DFT results

| Formula | Space group | Case | Method | Remark | Result |
|---|---|---|---|---|---|
| amorphous multicomponent oxide with In, Ga and Zn cations in a mole ratio of 2:1:2 | - | O atom (bonded to 2 In, 1 Ga and 1 Zn; 2.79 Å from the defect) at an O vacancy holding two H (charge 0; as two H on metals; the missing O was bonded to 2 In and 1 Zn; nearest metals Zn at 2.0 Å, In at 2.1 Å, Zn at 2.9 Å, In at 3.1 Å and Zn at 3.4 Å) | HSE06 on r²SCAN geometries | such values missed their lab check; a learned potential made the glass; includes a lasting rearrangement of the glass | ¹⁷O QCC (C_Q) -2.29 MHz |
| alpha-quartz SiO2 | P3221 | As on Si's site next to S on O's site, in its lowest form at each charge | DD-r²SCAN | the supercell may bias an open shell's anisotropy; not checked against measurements | lowest eigenvalue of the elastic dipole tensor in charge state 0 (positive for lattice expansion) 4.0 eV; P_2 (q = 0), elastic dipole tensor eigenvalue with P_1 ≤ P_2 ≤ P_3 (positive for expansion) 6.6 eV; highest principal component of the elastic dipole tensor, P_max (charge state 0, positive for expansion of the host) 10.9 eV |
| the gas-phase dissociative electron attachment e⁻ + MoO2H(iPr-amd) → Mo(O)H(iPr-amd)⁻ + O | - | iPr-amd: N,N'-diisopropylacetamidinato | PBE0-D3(BJ)//ωB97X-D3(BJ) | not checked against measurements | thermodynamic energy threshold E_thr at 0 K 5.57 eV |
| H diffusion along the Σ5 (310)[001] symmetric tilt grain boundary in fcc Ir | - | - | r2SCAN meta-GGA | this method missed its lab check | Q along [001] (formation + migration) 0.27 eV; Q along [13̄0] (formation + migration) 0.09 eV; activation energy in the easiest direction minus the bulk value -0.21 eV; Q_gb,min − Q_bulk + E_seg -1.03 eV |
| cubic ordered In₀.₇₅Al₀.₂₅As | P4̄3m | In-site Mn, chemically ordered alloy | HSE06 hybrid DFT | - | shortest Mn–As bond length, q = 0 2.52 angstrom; Mn off-site displacement, q = 0 0.01 angstrom; shortest Mn–As bond length, q = -1 2.54 angstrom; Mn off-site displacement, q = -1 0.01 angstrom |
| cyclo[CH₂CH₂CH₂CH₂CH₂] adsorbed on an Al/Cu-terminated θ-CuAl₂(101) slab | - | - | rev-vdW-DF2 | - | vibrational zero-point energy change accompanying adsorption 0 eV; net Bader charge of the adsorbate -0.09 e; work function change upon adsorption at one adsorbate per 1.41 nm² -0.13 eV; highest-frequency harmonic mode of the adsorbate 2995 cm-1 |
| bixbyite indium oxide | - | In vacancy paired with In-site Ti, charge -2, on the In site with 6 O at 2.18 Å and the In site with 6 O at 2.13 to 2.23 Å, atom: O with 3 In at 2.04 to 2.13 Å, 2.5 Å from the defect | r²SCAN ΔSCF | such values missed their lab check | O 1s core-level shift (CLS) referenced to the ideal bulk crystal -1.51 eV; O 1s initial-state CLS vs. defect-free bulk -1.60 eV; final-state relaxation contribution to the O 1s BE shift from the perfect-lattice value 0.09 eV |
| an O vacancy near the interface of amorphous HfO2 on amorphous SiO2 | - | 1.4 Å into the amorphous SiO2 from interface 2, total charge +1, reaction: H in the O vacancy → the vacancy + H on a nearby anion | r2SCAN meta-GGA | one path at one site in one model; an end point may not be fully relaxed; may include a change elsewhere in the stack; more than one step, with one saddle converged; the reactants have a lower arrangement; not checked against measurements | forward activation energy 3.08 eV |